DFT results

When F-43m TbNiSb(110) on a P21/m HfSe3(001) substrate, fit 2 is calculated with r²SCAN+rVV10, the work of separation is 1.07 J/m², the minimum interfacial distance is 2.43 angstrom and the potential step due to the interface dipole is -1.11 eV. We ran r²SCAN+rVV10 on Fm-3m Al(110) on Pnma Bi2S3(100) and found that its minimum interfacial distance is 2.37 angstrom and its potential step due to the interface dipole is -0.00479 eV. We ran r²SCAN+rVV10 on the Al3Sc(111)/Al2O3(01−12) (corundum structure) interface and found that its equilibrium interface separation d_eq is 1.95 angstrom. We ran r²SCAN+rVV10 with HSE06 band edges on C2/m Zn2V2O7(021) on P-4m2 Si3Ge(112) [diamond structure (110)] and found that its ΔE_v (Zn2V2O7 relative to Si3Ge) is -3.15 eV and its ΔE_c (Zn2V2O7 relative to Si3Ge) is -0.528 eV.